Simulation summary

Task: estimate the r2SCAN result for FeIr2Al4 (space group R-3m).
Answer: EFG Vzz (Ir) 4.39 ×10²¹ V/m², iridium electric field gradient (EFG) asymmetry parameter 0.00, abs(CQ) for Ir 86.7 MHz and highest Ir NQR frequency 43.3 MHz

Q: What does r2SCAN give for Mg3Ir2In2 (space group R-3m)?
A: The EFG Vzz (Ir) is 8.01 ×10²¹ V/m², the iridium electric field gradient (EFG) asymmetry parameter is 0.00, the abs(CQ) for Ir is 158 MHz and the highest Ir NQR frequency is 79.1 MHz.

Task: estimate the r2SCAN result for Pd12AuSn3 (space group P4/mmm).
Answer: EFG Vzz (Au) 2.24 ×10²¹ V/m², gold electric field gradient (EFG) asymmetry parameter 0.00, abs(CQ) for Au 29.6 MHz and highest Au NQR frequency 14.8 MHz

Task: estimate the r2SCAN result for Ra3Ir(CN)3 (space group P63/m).
Answer: EFG Vzz (Ir) 32.8 ×10²¹ V/m², iridium electric field gradient (EFG) asymmetry parameter 0.00, abs(CQ) for Ir 648 MHz and highest Ir NQR frequency 324 MHz

Task: estimate the r2SCAN result for C15 NdPt2.
Answer: EFG Vzz (Pt) -22.8 ×10²¹ V/m² and platinum electric field gradient (EFG) asymmetry parameter 0.00

Task: estimate the r2SCAN result for NaHg2IO6 (space group R-3).
Answer: EFG Vzz (Hg) 38.3 ×10²¹ V/m² and mercury electric field gradient (EFG) asymmetry parameter 0.00

Q: What does r2SCAN give for ScNiPt4Ga2 (space group P4/mmm)?
A: The EFG Vzz (Pt) is 11.5 ×10²¹ V/m² and the platinum electric field gradient (EFG) asymmetry parameter is 0.20.

Q: What does r2SCAN give for EuPtGe3 (space group I4mm)?
A: The EFG Vzz (Pt) is -7.07 ×10²¹ V/m² and the platinum electric field gradient (EFG) asymmetry parameter is 0.00.

Q: What does r2SCAN give for Y3Mg (space group P4/mmm)?
A: The EFG Vzz (Mg) is 0.21 ×10²¹ V/m², the magnesium electric field gradient (EFG) asymmetry parameter is 0.89, the abs(CQ) for Mg is 1.03 MHz and the highest Mg NQR frequency is 0.277 MHz.

Task: estimate the r2SCAN result for Ti2AuGa (space group Cmmm).
Answer: EFG Vzz (Au) -16.0 ×10²¹ V/m² and gold electric field gradient (EFG) asymmetry parameter 0.28

Q: What does r2SCAN give for CsBaHgF6 (space group Imma)?
A: The EFG Vzz (Hg) is -9.49 ×10²¹ V/m², the mercury electric field gradient (EFG) asymmetry parameter is 0.42, the abs(CQ) for Hg is 88.8 MHz and the highest Hg NQR frequency is 45.7 MHz.

Q: What does r2SCAN give for Mg5Pd6Au (space group Immm)?
A: The EFG Vzz (Au) is -9.33 ×10²¹ V/m², the gold electric field gradient (EFG) asymmetry parameter is 0.21, the abs(CQ) for Au is 123 MHz and the highest Au NQR frequency is 62.1 MHz.

Q: What does r2SCAN give for LaScHfIr2 (space group I-4m2)?
A: The EFG Vzz (Ir) is -28.1 ×10²¹ V/m², the iridium electric field gradient (EFG) asymmetry parameter is 0.09, the abs(CQ) for Ir is 555 MHz and the highest Ir NQR frequency is 278 MHz.

Task: estimate the r2SCAN result for Sc2Mg2Ag2AuTl (space group P-4m2).
Answer: EFG Vzz (Au) -0.81 ×10²¹ V/m², gold electric field gradient (EFG) asymmetry parameter 0.00, abs(CQ) for Au 10.7 MHz and highest Au NQR frequency 5.36 MHz

Q: What does r2SCAN give for Y4CSe (space group C2/c)?
A: The EFG Vzz (C) is -0.41 ×10²¹ V/m², the carbon electric field gradient (EFG) asymmetry parameter is 0.25, the EFG Vzz (Se) is -1.98 ×10²¹ V/m² and the selenium electric field gradient (EFG) asymmetry parameter is 0.96.

Q: What does r2SCAN give for La2AuGa7 (space group P4mm)?
A: The EFG Vzz (Au) is -1.13 ×10²¹ V/m², the gold electric field gradient (EFG) asymmetry parameter is 0.00, the abs(CQ) for Au is 14.9 MHz and the highest Au NQR frequency is 7.45 MHz.

Q: What does r2SCAN give for Ag6AuBi (space group P4/mmm)?
A: The EFG Vzz (Au) is 3.69 ×10²¹ V/m², the gold electric field gradient (EFG) asymmetry parameter is 0.00, the abs(CQ) for Au is 48.9 MHz and the highest Au NQR frequency is 24.4 MHz.

Task: estimate the r2SCAN+rVV10 result for AuTeI (space group P21/c).
Answer: EFG Vzz (Au) 19.6 ×10²¹ V/m², gold electric field gradient (EFG) asymmetry parameter 0.28, abs(CQ) for Au 259 MHz and highest Au NQR frequency 131 MHz

Task: estimate the r2SCAN result for Ca2Pt2Sn (space group Immm).
Answer: EFG Vzz (Pt) 30.2 ×10²¹ V/m² and platinum electric field gradient (EFG) asymmetry parameter 0.88

Q: What does r2SCAN give for Cu4AuZn8 (space group I4/mmm)?
A: The EFG Vzz (Au) is -1.38 ×10²¹ V/m² and the gold electric field gradient (EFG) asymmetry parameter is 0.00.

Task: estimate the r2SCAN result for Ti5Au (space group Cmmm).
Answer: EFG Vzz (Au) 6.78 ×10²¹ V/m², gold electric field gradient (EFG) asymmetry parameter 0.70, abs(CQ) for Au 89.6 MHz and highest Au NQR frequency 48.3 MHz

Q: What does r2SCAN give for PtPb (space group P63/mmc)?
A: The EFG Vzz (Pt) is -22.0 ×10²¹ V/m² and the platinum electric field gradient (EFG) asymmetry parameter is 0.00.

Task: estimate the r2SCAN result for Zr6AuZn5 (space group Immm).
Answer: EFG Vzz (Au) 0.62 ×10²¹ V/m², gold electric field gradient (EFG) asymmetry parameter 0.68, abs(CQ) for Au 8.25 MHz and highest Au NQR frequency 4.43 MHz

Q: What does r2SCAN give for WRh2Ir (space group Ama2)?
A: The EFG Vzz (Ir) is -7.09 ×10²¹ V/m², the iridium electric field gradient (EFG) asymmetry parameter is 0.26, the abs(CQ) for Ir is 140 MHz and the highest Ir NQR frequency is 70.8 MHz.